Pd7Cu in Fm-3m | EAM (force field) | shear modulus (Hill average) 50.76 GPa | Young's modulus (Hill average) 139.7 GPa | elastic constant C11 226.4 GPa | elastic constant C12 169.5 GPa | elastic constant C44 74.75 GPa | Poisson's ratio (Hill average) 0.376
Ag7Pt in C2/m | SevenNet-0 (machine-learned potential) | shear modulus (Hill average) 19.93 GPa | Young's modulus (Hill average) 56.21 GPa | Poisson's ratio (Hill average) 0.410 | longitudinal speed of sound in a polycrystal 3.428 km/s | transverse speed of sound in a polycrystal 1.337 km/s | elastic Debye temperature 173.2 K
CaZnSb2 in I4/mmm | DFT-r2SCAN | shear modulus (Hill average) 24.60 GPa | Young's modulus (Hill average) 62.30 GPa | elastic constant C11 105.5 GPa | elastic constant C12 36.93 GPa | elastic constant C13 18.83 GPa | elastic constant C33 60.65 GPa
La2CoCuSi4 in Amm2 | MACE-MPA-0 (machine-learned potential) | shear modulus (Hill average) 54.59 GPa | Young's modulus (Hill average) 136.5 GPa | Poisson's ratio (Hill average) 0.251 | longitudinal speed of sound in a polycrystal 5.319 km/s | transverse speed of sound in a polycrystal 3.069 km/s | elastic Debye temperature 384.5 K